First-principles data

[DFT (PBEsol)] Hf2NiAg3 in P4mm, (110) surface, 7.2 Å slab: magnetization M = 0.00 μ_B/atom
[GAM] LaIrAs2 in R-3m, (11-20) surface, 6.1 Å slab (remark: doubtful: it includes the strain energy of another functional's geometry): surface formation energy = 0.71 J m-2
[HSE06 hybrid DFT] PbCd2Se3 in C2/c, (010) surface, 18.5 Å film: average nearest-neighbor distance = 2.788 Å, slab thickness between the outermost nuclei = 16.62 Å, separation of the closest pair of atoms = 2.670 Å
[HSE06 hybrid DFT] Sn6Ge5Si in P3m1, neutral Ge-site vacancy (VGe) (site 1 of 5), 36-atom cell, chemical potentials of the pure elements (remark: doubtful: it includes the strain energy of another functional's geometry): E_f = 0.88 eV
[HSE06 hybrid DFT] Cu2Te2O5Cl2 in P-4, S substituting for Cl, 25% S (remark: not the ground state): calculated HOMO-LUMO gap = 1.406 eV, net magnetic moment of the simulation cell (spin only) = 3 Bohr magnetons, largest single-site spin moment (m_max) = 0.708 Bohr magnetons
[HSE06 hybrid DFT] GaAlAs2 in P3m1, Cd substituting for Ga (CdGa) (site 1 of 3), 1 out of 12 (remark: doubtful: it includes the strain energy of another functional's geometry): substitutional energy = 1.53 eV
[r2SCAN meta-GGA] Sc3CoAg2 in Cmmm, (010) surface, 13.7 Å film: average nearest-neighbor distance = 2.715 Å, slab thickness between the outermost nuclei = 11.76 Å, separation of the closest pair of atoms = 2.503 Å
[r2SCAN+D3(BJ)] CoO2 in R-3m, sheet, 2 layers: DOS near EF (about ±0.2 eV) = 0.640 states/eV per atom, electron spin polarization in an energy window around EF = -99.39 %, largest single-site spin moment (m_max) = 0.702 Bohr magnetons
[r2SCAN meta-GGA] rock salt TiO: calculated VBM–CBM gap = 0.00 eV
[DFT (PBEsol)] Ba3CaSr4Cd8 in R3m: bulk elastic modulus = 16 GPa
[optPBE-vdW] In2Ga4AlSb7 in Imm2, Sn substituting for Sb (SnSb) (next to 1 Ga and 3 In), 1 out of 14: substitutional energy = 0.59 eV
[DFT-LDA] CaHfO3 in R-3, (11-20) surface, 8.3 Å slab: ionization potential (IP) = 6.44 eV
[HSE06 hybrid DFT] HfPdCuIn in F-43m: DOS near EF (about ±0.4 eV) = 0.290 states/eV per atom
[DFT (PBEsol)] SrRuRhP2 in I-4m2: C33 = 93.96 GPa, C44 = 26.47 GPa, VRH Poisson's ratio = 0.275, aggregate compressional wave velocity VP = 5.010 km s⁻¹, transverse wave speed cT in a polycrystalline solid = 2.790 km s⁻¹, θD from the mean sound velocity = 353.3 K
[PET-OMAD-S (machine-learned potential)] CaRhGe2 in C2/m, neutral Ge-site vacancy (VGe) (site 3 of 3), 32-atom cell, chemical potentials of the pure elements: E_f = 1.96 eV
[AM05] Mg2Cd6TeSSe6 in P1 (remark: doubtful: it includes the strain energy of another functional's geometry): formation energy from the elements = -0.67 eV atom⁻¹
[DFT-LDA] Sn5Ge7 in P3, Ga substituting for Sn (GaSn) (next to 1 Ge and 3 Sn), 1 out of 15 (remark: doubtful: it includes the strain energy of another functional's geometry): substitutional energy = -0.11 eV
[r2SCAN meta-GGA] TiIrP in P-62m, (10-10) surface, 10.7 Å slab: surface formation energy = 2.33 J m-2
[HSE06 hybrid DFT] PbTiO3 in P21/m, Bi substituting for Pb (BiPb), 1 out of 6: cell length a = 6.188 Å, lattice parameter b = 3.832 Å, c lattice constant = 6.956 Å, mean dopant–neighbour distance over the 5 closest atoms = 2.472 Å, relative change in mean atomic volume = 1.113 %
[HSE06 hybrid DFT] Ba2ZrMnO6 in Fm-3m (remark: not the ground state): calculated VBM–CBM gap = 3.06 eV
[rev-vdW-DF2] TaNbCl6Br2 in C2: Hill-averaged shear modulus GH = 9.49 GPa, VRH-averaged elastic modulus E = 24.28 GPa, highest Γ-point phonon frequency of the simulation cell = 373.2 cm⁻¹, alloy formation enthalpy from the C2/m parent compounds NbCl3Br and TaCl3Br = -2.460 meV atom⁻¹, VRH Poisson's ratio = 0.279
[r2SCAN meta-GGA] Co3Ga3Ge in R-3m, neutral Co-on-Ge antisite defect (CoGe), 28-atom cell, chemical potentials of the pure elements: E_f = 0.04 eV
[r2SCAN+rVV10] Ca3MnN3 in Cmcm, neutral N-site vacancy (VN) (6-fold site), supercell of 56 atoms: largest single-site spin moment (m_max) = 2.934 Bohr magnetons
[HSE06 hybrid DFT] Pb4AsI5 in P-1, neutral Pb-on-I antisite defect (PbI) (site 1 of 3), supercell of 30 atoms (remark: doubtful): net magnetic moment of the simulation cell (spin only) = 1 Bohr magnetons, largest single-site spin moment (m_max) = 0.393 Bohr magnetons
[SOGGA] HfNi6Si6 in P6/mmm, (10-11) surface, 3.7 Å slab (remark: doubtful: it includes the strain energy of another functional's geometry): surface formation energy = 2.18 J m-2
[MACE-MPA-0 (machine-learned potential)] Ca2MgRh3 in P63/mmc: formation energy from the elements = -0.45 eV atom⁻¹
[HSE06 hybrid DFT] ScTe in P63/mmc, Pb substituting for Sc, 1 in 16: DOS near EF (about ±0.4 eV) = 0.459 states/eV per atom
[r2SCAN+D3(BJ)-ATM] Ba2BiTaO6 in C2/m, Nb substituting for Bi, 1 in 4: net magnetic moment of the simulation cell (spin only) = 2 Bohr magnetons, largest single-site spin moment (m_max) = 1.006 Bohr magnetons
[MS0] In3Ga3Al2P8 in Pmm2: calculated largest spacing between adjacent energy levels near the Fermi level = 1.861 eV, calculated HOMO-LUMO gap = 1.861 eV
[r2SCAN meta-GGA] K2Li2ThS4 in C2/m, P substituting for S (PS) (next to 1 Li), 1 out of 16: net magnetic moment of the simulation cell (spin only) = 1 Bohr magnetons, largest single-site spin moment (m_max) = 0.505 Bohr magnetons
[r2SCAN+D3(BJ)] Ni10Si2SeS3 in Amm2: DOS near EF (about ±0.4 eV) = 0.544 states/eV per atom, alloy formation enthalpy from the I4/mmm parent compounds Ni5SiSe2 and Ni5SiS2 = -0.608 meV atom⁻¹
[PET-OMat-S (machine-learned potential)] Hf2Se3 in C2/c: formation energy from the elements = -1.19 eV atom⁻¹